Task: estimate the HSE06 hybrid DFT result for a neutral native Ga interstitial in Y2PdGa7 (P4mm) (30-atom cell).
Answer: DOS within ~0.4 eV of E_F 0.283 states/eV per atom

Q: What does SOGGA11 give for a neutral O interstitial in ScCoPdZn (F-43m) (32-atom cell)?
A: The DOS within ~0.4 eV of E_F is 0.519 states/eV per atom.

Task: estimate the HSE06 hybrid DFT result for ScTiCu4Al2 (Fddd).
Answer: DOS within ~0.4 eV of E_F 0.244 states/eV per atom

Q: What does DFT (PBEsol) give for La8Ir5Ni (I-4)?
A: The DOS within ~0.4 eV of E_F is 0.532 states/eV per atom.

Task: estimate the HSE12 result for Au at the Ir position in TiIr2Al8 (Immm) (1 in 6).
Answer: DOS within ~0.4 eV of E_F 0.161 states/eV per atom

Task: estimate the BEEF-vdW result for Cu3O (P-31m).
Answer: DOS within ~0.4 eV of E_F 0.282 states/eV per atom

Q: What does r2SCAN+rVV10 give for Y5Si3 (P63/mcm)?
A: The DOS within ~0.4 eV of E_F is 0.560 states/eV per atom.

Q: What does PBEsol+SOC give for CsFe2P2 (I4/mmm)?
A: The DOS within ~0.4 eV of E_F is 0.890 states/eV per atom.

Q: What does r2SCAN meta-GGA give for Ni substituting for V in HfV2H4 (I41/a) (25% Ni)?
A: The DOS within ~0.4 eV of E_F is 0.433 states/eV per atom.

Task: estimate the HSE06 hybrid DFT result for a neutral missing Ir atom in Sc2IrAl (Fm-3m) (32-atom cell).
Answer: DOS within ~0.4 eV of E_F 0.343 states/eV per atom

Q: What does DFT-LDA give for Sn at the Ge position in Cu2Sb-type MnAlGe (P4/nmm) (1 in 8)?
A: The DOS within ~0.4 eV of E_F is 0.467 states/eV per atom, the electron spin polarization in an energy window around E_F is 5.06 %, the total spin magnetic moment of the cell is 18.02 μ_B and the highest spin moment of any atom is 2.509 μ_B.

Q: What does r2SCAN meta-GGA give for Ta3Ni (Pm-3n)?
A: The DOS within ~0.4 eV of E_F is 0.968 states/eV per atom.

Q: What does HSE06 hybrid DFT give for V2Co3 (P2_1/m)?
A: The DOS within ~0.4 eV of E_F is 0.516 states/eV per atom.

Task: estimate the HISS result for Ru at the Fe position in Nb2Fe3Co (R-3m) (1 in 12) (remark: doubtful: the cell isn't fully relaxed).
Answer: DOS within ~0.4 eV of E_F 0.488 states/eV per atom, electron spin polarization in an energy window around E_F 36.33 %, total spin magnetic moment of the cell 40.94 μ_B and highest spin moment of any atom 3.407 μ_B

Q: What does r2SCAN meta-GGA give for SrPdP (P2_13)?
A: The DOS within ~0.4 eV of E_F is 0.372 states/eV per atom.

Q: What does r2SCAN meta-GGA give for NbVAs2Te2 (C2/c)?
A: The DOS within ~0.4 eV of E_F is 0.431 states/eV per atom, the electron spin polarization in an energy window around E_F is 40.10 %, the highest spin moment of any atom is 1.786 μ_B and the enthalpy of mixing ΔH_mix from the Immm end members NbAsTe and VAsTe is -16.65 meV/atom.